Simulation summary

- amorphous In-Zn oxide (In:Zn = 1:5), O atom (bonded to 1 In and 3 Zn; 3.24 Å from the defect) at interstitial H (charge +1; as a hydroxyl; nearest metals Zn at 2.3 Å, Zn at 2.4 Å, Zn at 2.5 Å, Zn at 2.5 Å and Zn at 2.8 Å): r²SCAN (remark: such values missed their lab check; a learned potential made the glass) oxygen-17 quadrupolar coupling C_Q -2.76 MHz, quadrupolar asymmetry parameter η_Q 0.52
- Cl on O's site in amorphous In-Ga oxide (In:Ga = 1:2), at an O site originally bonded to Ga at 1.88 Å, Ga at 1.94 Å, Ga at 2.03 Å, Ga at 2.07 Å: HSE06 (relaxed in HSE06) (remark: a learned potential made the glass; not checked against measurements; one site in one model; includes a lasting rearrangement of the glass) ΔE for filling V_O with ½Cl2 (q = 0 → +1, E_F = E_CBM, negative if favorable) -0.58 eV, ΔE for filling V_O with ½Cl2 (q = +2 → +1, E_F = E_CBM, negative if favorable) -0.94 eV
- the first transition state in the aqueous cleavage of the Si-Si bond of SiH(SiH3)2-SiH3 (a cluster model of silicon) by F⁻, 2 further explicit waters, etchant at 1 mol/L, associative path; at this point: Si-F forms: ωB97M-V/SMD//B3LYP-D4 Si-Si Wiberg bond order (bond to the leaving group) 0.88, partial charge on the central Si from IAO population analysis 0.24 e, intrinsic atomic orbital (IAO) charge of the departing silicon 0.24 e, WBI(Si–F, forming) 0.17
- amorphous In-Zn-O with In:Zn = 1:3, In atom (bonded to 5 O; 2.94 Å from the defect) at an O vacancy holding one H (charge -1; as H on metal; the missing O was bonded to 1 In and 3 Zn; nearest metals In at 1.5 Å, Zn at 1.8 Å, Zn at 1.9 Å, Zn at 2.2 Å and In at 3.3 Å): r²SCAN (remark: not checked against measurements; a learned potential made the glass; it may ionize in a larger cell; metals trap two of the electrons, and in HSE06 such forms are almost never as stable as charge +1; without the cell's charged background, about 0.2 eV higher per unit of positive charge; with the core hole its sign may differ) initial-state In 1s core-level shift (CLS) from the mean In binding energy in the defect-free film 0.27 eV, initial-state In 1s core-level binding energy shift relative to the same atom in the defect-free structure -0.03 eV
- surface-hydroxylated α-Al2O3(0001) with bridge-bonded OH at an areal density of 15.3 nm⁻², band of the bend of OH bonded to two Al (mixed with the Al-O stretch of OH bonded to two Al; the 3rd highest in wavenumber of 3 such; one mode per cell) at the reacting site after the step Ru(chd)(CO)3 → Ru(chd)(CO)2* + CO (chd = 1,3-cyclohexadiene), A_cell = 1.4 nm²: rev-vdW-DF2 (remark: not checked against measurements; the product may have lower forms; less sure, as it couples to atoms that were held) surface-normal component of the infrared intensity per cell 5.5 km/mol
- (In, Nb) co-doped CaTiO3 perovskite (1 In and 1 Nb on Ti sites per 8 f.u.), lowest-energy config. found, stress σ = 0, s.g. P1: r²SCAN+rVV10 (remark: not checked against measurements) O-projected weight of the valence band edge 0.87, In-projected weight of the valence band edge 0.08, normalised weight w_Ti at the conduction band edge 0.76, normalised weight w_Nb at the conduction band edge 0.18, normalised weight w_O at the conduction band edge 0.05
- NiCp(NO) adsorbed on Si-terminated NiSi2(111) precovered with 7.8 Cl per nm², lateral cell area: 1.15 nm²: RPBE//rev-vdW-DF2 (remark: the same calculation in rev-vdW-DF2 missed its lab check on clean surfaces; an adsorbed state may be short-lived) adsorption energy ΔE_ads (exothermic negative) 0.13 eV
- low-density amorphous InGaZnO4 (4.75 g/cm³), Ga atom (bonded to 4 O; 3.22 Å from the defect) at an O vacancy holding two H (charge 0; as two H on metals; the missing O was bonded to 2 In, 1 Ga and 1 Zn; nearest metals In at 2.0 Å, Ga at 2.3 Å, Zn at 2.6 Å, In at 2.6 Å and Zn at 3.5 Å): LAK on r²SCAN geometries (remark: such values missed their lab check; a learned potential made the glass; includes a lasting rearrangement of the glass) ⁷¹Ga quadrupolar coupling constant C_Q 19.8 MHz
- Ge, iron at an interstitial site, neutral defect with 2 unpaired electrons: r²SCAN + T-matrix and Boltzmann transport (remark: this method missed its lab check; leaves out scattering by the defect's spin or reorientation; sensitive to a small gap between the defect's levels) lattice contribution to the thermal conductivity at 300 K with 1 × 10¹⁷ defects per cm³ 60.3 W m-1 K-1, lattice thermal conductivity at 300 K for a defect concentration of 1 × 10¹⁸ cm⁻³ 60.0 W m-1 K-1, lattice heat conductivity for 1 × 10¹⁹ defects per cubic centimeter at 300 K 56.9 W m-1 K-1, κ_L at 300 K with 1 × 10²⁰ defects/cm³ 42.4 W m-1 K-1, lattice thermal conductivity (LTC) with 1 × 10^21 defects/cm^3 at T = 300 K 21.0 W m-1 K-1
- clean (110) surface of GaAs, reaction H2 → H* + H* (dissociative adsorption), lateral cell area of 1.35 nm²: rev-vdW-DF2//r²SCAN+rVV10 (remark: r2SCAN+rVV10 missed its lab check on barriers) energy barrier measured from the adsorbed state 1.33 eV, E_TS − E(separated reactants) 1.28 eV, activation energy for the back reaction 0.79 eV, energetic span of the reaction path (largest rise from any state to a later one) 1.33 eV
- bare Mo(110) surface, C atom (in C4H11NSi; bonded to 2 H and C, and to 3 Mo of the surface) of reacted SiH3(NEt2) (split into C4H11NSi (on Mo) and 2 × H (on Mo)), surface coverage 0.89 nm⁻²: r²SCAN+rVV10 (remark: other products may be lower) d_min(C–H) 1.11 Å, max. C-H bond distance 1.13 Å, C–C bond length 1.54 Å, shortest C–Mo bond length to the surface 2.38 Å, maximum C–Mo bond distance to the substrate 2.49 Å, Δz above the uppermost heavy atom of the adsorbate-free surface 1.8 Å
- α-cristobalite SiO2(101) surface with 4.9 single silanol groups/nm², reaction O-Sn(OMe)3* + NH3 → O-Sn(NH2)(OMe)2* + MeOH (co-reactant's ligand exchange; following O-H* + Sn(OMe)4 → O-Sn(OMe)3* + MeOH; the grafted Sn is bonded to one O and one OH of the surface), lateral cell size 1.63 nm²: HSE06-D3(BJ)//r²SCAN+rVV10 (remark: r2SCAN+rVV10 missed its lab check on barriers) reaction barrier with respect to the adsorbed initial state 0.60 eV, barrier height measured from the separated reactants -0.48 eV, reverse barrier from the adsorbed products 0.06 eV, overall kinetic barrier (largest E_later − E_earlier over all pairs of states, counting desorption) 1.37 eV
- water attack on the SiN_x model cluster Si(OH)3-NHSi(OH)3 in the aqueous phase with rupture of the Si–N bond, 3 further explicit waters, in pure water, a second alternative to the lowest path found, associative path: ωB97M-V/C-PCM//B3LYP-D4 (remark: this method missed its lab check; ωB97M-V's Si-N barriers are far below those from measured etch rates) Gibbs energy of activation at 25 °C taken as the largest increase from the reactants or any preceding minimum 88.0 kJ/mol
- OH-covered wurtzite ZnO(0001) with 5.6 bridging OH groups per nm², reaction OH* + N2H4 → NHNH2* + H2O (surface group's replacement), lateral cell area of 1.08 nm²: transition-state theory on rev-vdW-DF2//r²SCAN+rVV10 (remark: not checked against measurements; a more strongly bound state lies off this path; the polar slab has an unscreened field; the product isn't quite the equation's; the products lie above the transition state) log10 of the rate constant in s⁻¹ from the adsorbed state at 100 °C 10.9, log10 of the rate constant in s⁻¹ from the adsorbed state at 200 °C 11.2, log10 of the rate constant in s⁻¹ from the adsorbed state at 300 °C 11.4, log10 of the rate constant in s⁻¹ from the adsorbed state at 400 °C 11.5
- β-Si3N4(0001), bare and reconstructed, one impact of a neutral 50 eV Ar atom, 0° off-normal, 0 K slab, initial line of flight 0.67 Å from N (z = 0.5 Å) and 1.64 Å from Si (z = 0.9 Å), depth z positive into the slab from the outermost host atom: r²SCAN molecular dynamics (remark: one trajectory, not a mean) potential energy change ΔV at 494.5 fs along the trajectory 8.11 eV
- MgZnO2, Pmc2₁ phase, with 6.25% of O replaced by H (2.6 × 10^21 cm^-3), ordered alloy, periodic array of neutral dopants, site beside 2 Mg and 2 Zn, at the undoped r2SCAN lattice, site symmetry m, no spin-orbit coupling: TASK on r²SCAN geometries (remark: not checked against measurements; another form is close in energy, and other methods may prefer it) ε_F − ε_c for the undoped host with a jellium background at matched electron concentration 1.511 eV
- CH3CH2I* → CH3CHI* + H* on Ir(111) at a MeCp precoverage of 1.9 nm⁻², lateral cell area: 1.61 nm²: rev-vdW-DF2 (remark: this method missed its lab check on clean surfaces' barriers; the barrier may be too high, as the path starts above the reactants' lowest state) intrinsic activation energy of the surface step, from the adsorbed reactant 1.05 eV, E_TS − E(separately adsorbed products) 1.21 eV
- SiH3SiH2 on nickel-terminated δ-Ni2Si(100) (axes b < a < c) with a pre-existing CO coverage of 5.7 per nm², lateral cell area: 1.05 nm²: rev-vdW-DF2 (remark: this method missed its lab check on clean surfaces; the layer rearranges into a higher form than its reference, and a lower one may exist) E_f (vs. SiH4(g), H2(g)) -1.46 eV
- TaC [Fm-3m, No. 225], Be in solid solution, rich limits from the elemental reference phases or the onset of spontaneous vacancy formation, neglecting secondary compound phases: PBEsol on r²SCAN geometries (remark: the same calculation in r2SCAN missed its lab check) equilibrium activation energy Q for diffusion via C vacancies in the Ta-rich limit, measured from its lowest-energy site 2.69 eV, C-rich equilibrium activation enthalpy of diffusion via V_C, with its most stable site as the zero of energy 3.27 eV
- CoSi2 [Fm-3m, No. 225], Co randomly substituted for Si, 12.1 per 100 lattice sites, i.e. 18% of the Si sublattice, ferromagnetic initialization: GGA-PBEsol calculated density 5.65 g/cm³, volume change relative to the perfect crystal with the same number of lattice sites (uncertainty at least 0.5 percentage points) -1.1 %
- substitutionally Se-doped InAlP2 (P-4m2, 1.56% of P sites, 3.4×10²⁰ cm⁻³), long-range-ordered alloy, regularly spaced neutral dopants, constrained to the pristine r2SCAN cell, no SO coupling: TASK on r²SCAN geometries (remark: not checked against measurements) number of conduction electrons per impurity atom 1
- adsorbed H atom on the Si-terminated (011) surface of IrSi (cell axes b < a < c) carrying 15.3 preadsorbed Si per nm², lateral cell area: 1.57 nm²: r²SCAN+rVV10//rev-vdW-DF2 (remark: the same calculation in rev-vdW-DF2 missed its lab check on clean surfaces; the surface itself rearranges; the layer is metastable) formation energy with H2(g) as the reference state -0.90 eV, E_ads − E_ads(clean surface), positive if weaker -0.37 eV
- wurtzite GaN [P63mc], interstitial Pt, charge +1, spin 1/2, about C1 symmetry, nucleus: Ga with 4 N at 1.89 to 2.10 Å and 1 Pt at 2.45 Å, 2.45 Å from the atom with the most spin: HSE (remark: the isotropic part lacks core polarization) ⁶⁹Ga isotropic hyperfine coupling -99.4 MHz, ⁶⁹Ga anisotropic hyperfine parameter b (A∥ = a + 2b) 3.16 MHz
- an O vacancy in amorphous In-Ga-Zn oxide (In:Ga:Zn = 1:3:6), 154-atom sample no. 8: HISS + transition-state theory with r²SCAN prefactors (remark: a learned potential made the glass; not checked against measurements) log D (base 10, D in cm²/s) at 100 °C with E_F pinned at the CBM and trapping in the 0 charge state -24.7, log D (base 10, D in cm²/s) at 200 °C with E_F pinned at the CBM and trapping in the 0 charge state -19.7, log D (base 10, D in cm²/s) at 300 °C with E_F pinned at the CBM and trapping in the 0 charge state -16.5, log D (base 10, D in cm²/s) at 400 °C with E_F pinned at the CBM and trapping in the 0 charge state -14.2